Calculated properties

| Compound | Space group | Method | Bulk over shear modulus | Longitudinal sound speed [km/s] | Transverse sound speed [km/s] | Mean sound speed [km/s] | Debye temperature [K] | Minimum lattice thermal conductivity [W/(m K)] |
|---|---|---|---|---|---|---|---|---|
| BaRuTaO6 | P312 | r2SCAN | 2.56 | 4.92 | 2.49 | 2.79 | 334 | 0.89 |